Computed values

When the (100) surface of FrNaH2 in P4/nmm (9.0 Å film) is calculated with r2SCAN, the VBM depth below vacuum is 3.78 eV.
When a (11-20) slab of GaAl4AsSb4 in R3m, rhombohedral (4.3 Å thin film) is calculated with r2SCAN, the VBM depth below vacuum is 5.43 eV.
When a (010) slab of Ga5PAs2Sb2 in Cm, monoclinic (4.1 Å thin film) is calculated with HISS, the VBM depth below vacuum is 5.81 eV.
When a (110) slab of Cs4TlCl5 in I4, tetragonal (7.6 Å thin film) is calculated with N12, the VBM depth below vacuum is 4.85 eV.
When the (001) surface of SrAg2Te2 in C2/c (10.1 Å film) is calculated with HISS, the VBM depth below vacuum is 5.43 eV.
When a (010) slab of KSnH in P21/m, monoclinic (13.7 Å thin film) is calculated with sX-LDA, the VBM depth below vacuum is 3.03 eV.
We ran r2SCAN on the (11-20) surface of wurtzite MgS in P63mc (14.1 Å film) and found that its VBM depth below vacuum is 6.75 eV.
We ran LAK on a (11-20) slab of CsInBiH in P3m1, trigonal (9.5 Å thin film) and found that its VBM depth below vacuum is 3.68 eV.
When a (110) slab of Hg2SeTe in I-42d, tetragonal (6.7 Å thin film) is calculated with r2SCAN, the VBM depth below vacuum is 5.28 eV.
When the (110) surface of ZrTiO4 in I41md (4.7 Å film) is calculated with HSE06, the VBM depth below vacuum is 8.79 eV.
We ran rMS-RPBEl on a (100) slab of LiCaBi in Pnma, orthorhombic (15.4 Å thin film) and found that its VBM depth below vacuum is 3.25 eV.
We ran MS2 on the (100) surface of CdHg2STe2 in Cmc21 (13.3 Å film) and found that its VBM depth below vacuum is 5.42 eV.
We ran HISS+SOC on the (11-20) surface of NaAg2TlSe2 in P-3m1 (11.1 Å film) and found that its VBM depth below vacuum is 5.21 eV.
We ran LDA on a 2D slab of 1T-HfS2 in P-3m1, trigonal (3-layer slab) and found that its VBM depth below vacuum is 6.51 eV.
We ran r2SCAN on a (010) slab of Sc2BiSbO8 in Cmmm, orthorhombic (10.4 Å thin film) and found that its VBM depth below vacuum is 7.56 eV.
When a (010) slab of monoclinic Ba2BiSbO6 (6.0 Å thin film) is calculated with HSE06, the VBM depth below vacuum is 6.07 eV.